Computed values

According to PBEsol on rescaled r²SCAN geometries (VASP), P_Si at the (4,1) SF on (0001) in SiC in P6<sub>3</sub>mc (4H, Zhdanov indices toward the Si-face, defect charge +1, vs. its bulk cubic site on the low-energy side of the polar SF) (remark: not checked against measurements; uncertain by about 0.005 eV from the potential step across the fault) has a site energy (0.3 Å from the fault's middle towards the cation face, in cubic stacking) of 0.098 eV, a site energy (2.2 Å from the fault's middle towards the anion face, in cubic stacking) of 0.035 eV and a site energy (4.7 Å from the fault's middle towards the anion face, in cubic stacking) of -0.003 eV.
At the PBEsol on rescaled r²SCAN geometries (VASP) level, interstitial H at the extrinsic stacking fault on (111) in GaAs in F-43m (charge +1, relative to its lowest site in the bulk on the polar fault's lower-energy side) (remark: not checked against measurements; uncertain by about 0.005 eV from the potential step across the fault) shows a site energy (1.6 Å from the fault's middle towards the cation face, beside 1 As) of -0.018 eV and a site energy (3.4 Å from the fault's middle towards the cation face, beside 1 As) of -0.058 eV.
According to PBEsol on rescaled r²SCAN geometries (VASP), Al on Ge's site at the coherent twin boundary on (111) in Ge in Fd-3m (charge -1, relative to its site in the bulk) (remark: not checked against measurements) has a site energy (1.2 Å from the fault's middle, in hexagonal stacking) of 0.008 eV, a site energy (2.1 Å from the fault's middle, in cubic stacking) of 0.007 eV and a site energy (4.5 Å from the fault's middle, in cubic stacking) of -0.003 eV.